formula & case & functional & remark & anharmonic wavenumber (Morse estimate) [cm-1] \\
\hline
α-cristobalite SiO2(101) surface with 4.9 single silanol groups per nm² & band of the O-H stretch of weakly hydrogen-bonded OH bonded to Si (3 modes per cell) at the reacting site after the step O-H* + SiMe3Cl → O-SiMe2Cl* + CH4, simulation cell of 1.6 nm² & r2SCAN+rVV10 & such values missed their lab check in r2SCAN+rVV10; the product may have lower forms; rough for a hydrogen-bonded group & 3529 \\